According to r2SCAN molecular dynamics, the recoil ejection of Cu from the surface of Cu(100), with half a layer of Cl in fourfold hollows (c(2×2)) (kick along the outward normal to the Cu atom, which has 8 Cu-Cu and 2 Cu-Cl bonds to the surface and lies 1.66 Å below the highest atom, 1.01 nm² cell at 0 K, one trajectory after a recoil of 6.634 eV, the departing fragment being the kicked atoms with any ligands that hung on them, less any that have broken away) has a M_frag (atomic spheres) at 102.3 fs of 0.00 μB, a M_frag (atomic spheres) at 126.29 fs of 0.00 μB, a M_frag (atomic spheres) at 155.21 fs of 0.00 μB and a M_frag (atomic spheres) at 181.21 fs of 0.19 μB.
According to r2SCAN molecular dynamics, the recoil ejection of AlF from the surface of F/Al(111) at a coverage of 14.5 atoms/nm² (kick along the outward normal to the group AlF as a whole, which has 1 Al-Al and 4 Al-F bonds to the surface and whose Al lies 1.46 Å below the highest atom, 0.83 nm² cell at 0 K, one trajectory after a recoil of 8.315 eV, the departing fragment being the kicked atoms with any ligands that hung on them, less any that have broken away) has a M_frag (atomic spheres) at 134.68 fs of 0.29 μB, a M_frag (atomic spheres) at 170.64 fs of 0.27 μB and a M_frag (atomic spheres) at 222.94 fs of 0.28 μB.
According to r2SCAN molecular dynamics, the recoil ejection of AlF from the surface of initially clean α-Al2O3(0001) after substitution of O by 2 F (7.3 nm⁻²) (outward-normal kick to AlF (1× Al-O, 2× Al-F surface bonds, Al at −0.88 Å relative to the highest atom), 1.37 nm² cell area, 0 K, one trajectory, 8.51 eV recoil, fragment comprising the kicked atoms and ligands that remained bound to them, less any that dissociated) has a M_frag (atomic spheres) at 155.91 fs of 0.00 μB and a M_frag (atomic spheres) at 251.57 fs of 0.00 μB.
According to r2SCAN molecular dynamics, the recoil ejection of Hf from the surface of monoclinic HfO2(-111), initially bare, with O replaced by 2 Cl at 3.1 per nm² (kick along the outward normal to the Hf atom, which has 5 Hf-O and 1 Hf-Cl bonds to the surface and lies 2.63 Å below the highest atom, 1.31 nm² cell at 0 K, one trajectory after a recoil of 22.56 eV, the departing fragment being the kicked atoms with any ligands that hung on them, less any that have broken away) (remark: may be off, as the trajectory didn't conserve energy well) has a M_frag (atomic spheres) at 109.86 fs of 0.00 μB, a M_frag (atomic spheres) at 137.34 fs of 0.00 μB, a M_frag (atomic spheres) at 183.61 fs of 0.00 μB, a M_frag (atomic spheres) at 259.21 fs of 0.03 μB, a M_frag (atomic spheres) at 321.28 fs of 0.00 μB and a M_frag (atomic spheres) at 391.73 fs of 0.00 μB.